Computed values

In6PSb5 (C222); GGA-PBEsol; atomic volume: 32.9 Å³ per atom